Calculated properties

| Crystal | Space group | System | measured | Method | Remark | Result |
|---|---|---|---|---|---|---|
| 2H-MoSe2 | P63/mmc | neutral hydrogen interstitial, 24-atom simulation cell, Se-rich chemical potentials | - | MACE-MPA-0 (machine-learned potential) | doubtful: it includes the strain energy of another functional's geometry | formation energy 0.84 eV |
| monoclinic bismuth indium sulfide BiInS3 | P21/m | (010) surface, 7.7 Å thick | - | PBEsol | - | mean distance to the nearest neighbour 2.500 Å; distance between the film's outermost nuclei 6.754 Å; shortest distance between two atoms 2.398 Å |
| gallium aluminum arsenide GaAl2As3 | - | (010) thin film, approximately 12 Å thick, {110} in cubic notation | - | MS2 | - | calculated smallest direct gap 1.917 eV |
| monoclinic HfO6SiSn | P2 | - | - | rSCAN | doubtful: it includes the strain energy of another functional's geometry | formation energy -2.67 eV per atom |
| orthorhombic hafnium tin oxide HfSnO4 | Cmmm | neutral oxygen-site vacancy (next to 2 Hf and 1 Sn), biaxially strained by +3% in the (001) plane (tetragonal {001}), cell of 24 atoms | - | HSE06 | - | calculated widest gap near the Fermi level 3.171 eV; calculated gap between filled and empty levels 3.171 eV |
| inverse Heusler Mn2CoSi | F-43m | neutral Co vacancy, 32-atom cell | - | LAK | - | density of states within about 0.4 eV of the Fermi level 0.734 states/eV per atom; net spin moment of the cell 62.99 μB; largest spin moment on one atom 3.489 μB |
| trigonal manganese palladium telluride MnPdTe2 | P-3m1 | - | - | CHGNet 0.3.0 (machine-learned potential) | - | volume 22.4 Å³ per atom |
| Pd3P2S8 | P-3m1 | sheet, 3 layers | - | PBE+D3(BJ) | - | cleavage energy 0.45 J/m² |
| rhombohedral intermetallic Mg2AuZnSn2 | R3m | manganese atom occupying a magnesium lattice site (4-fold site), substituted fraction x = 1/8 | - | PBEsol | - | lattice constant a 4.496 Å; lattice constant c 22.05 Å; mean distance from the doped site to its 4 nearest neighbours 2.715 Å; change in volume per atom -1.252 % |
| trigonal Ga2SSe | P-3m1 | 2D slab, 4L | - | PBE+D3(BJ) | - | electron affinity 4.12 eV |
| monoclinic Al2As6B3In | Cm | - | - | r2SCAN+rVV10 | doubtful: it includes the strain energy of another functional's geometry | formation energy -0.01 eV per atom |
| orthorhombic GeMoSi | Cmmm | (010) surface, 8.1 Å thick | - | PBE | - | work function 4.36 eV |
| tetragonal BrCaH | P4/nmm | 2D slab, 1-layer | - | PBE+D3 | - | electron affinity 2.62 eV |
| monoclinic Hg6O7Si2 | C2/m | lead atom occupying a mercury lattice site (site 2 of 2), substituted fraction x = 1/12 | - | PBEsol | doubtful | lattice constant a 12.09 Å; lattice constant b 7.625 Å; mean distance from the doped site to its nearest neighbour 2.287 Å; change in volume per atom 0.391 % |
| orthorhombic NiGe | Pnma | (010) surface, 5.2 Å film | - | PBE | - | mean distance to the nearest neighbour 2.334 Å; distance between the film's outermost nuclei 3.356 Å; shortest distance between two atoms 2.331 Å |
| orthorhombic Cd3S3SeZn | Pmm2 | phosphorus atom occupying a sulfur lattice site (next to 3 Cd and 1 Zn), substituted fraction x = 1/12 | - | PBE | - | substitution energy 2.22 eV |
| tetragonal tantalum niobium carbide TaNb2C3 | I4/mmm | (001) surface, 6.7 Å thick | - | LDA | - | work function 3.87 eV |
| monoclinic cadmium mercury zinc selenide Cd2HgZn2Se5 | Cm | - | - | PET-OMAD-S (machine-learned potential) | - | bulk modulus 55 GPa |
| tetragonal OSeZr | P4/nmm | (100) surface, 3.6 Å thick | - | PBEsol | - | ionization energy 5.66 eV |
| orthorhombic platinum palladium nickel silicide PtPd3Ni2Si3 | Amm2 | (010) surface, 21.1 Å thick | - | PBEsol | - | mean distance to the nearest neighbour 2.346 Å; distance between the film's outermost nuclei 19.94 Å; shortest distance between two atoms 2.271 Å |
| body-centered tetragonal Sn | I4/mmm | (110) surface, 10.3 Å thick | Sn (I41/amd): mean surface energy = 0.685 J/m² (solid-vapour, at the melting point) | PBE | - | surface energy 0.34 J/m² |
| CsGaS2-mC16 | C2/c | (001) surface, 8.3 Å film | - | PBE | - | electron affinity 2.66 eV |
| orthorhombic indium gallium aluminum antimonide InGaAl2Sb4 | Pmm2 | neutral antimony-site vacancy (next to 2 Al and 2 In), simulation box of 32 atoms | - | PBE+D3 | doubtful: the moment doesn't fit the electron count, so bands are partly filled on this k-mesh | net spin moment of the cell 0.852 μB; largest spin moment on one atom 0.263 μB |
| Hf2Mo2C3 | R3m | Fe substituting for Mo (3-fold site), 1 in 8 | - | PBEsol | - | substitution energy 0.55 eV |